Compound, Symmetry, Theory, Hole conductivity effective mass (directional harmonic mean) [m₀]
KAgGeCl₆, "F4̄3m, no. 216", LDA+SOC, 1.197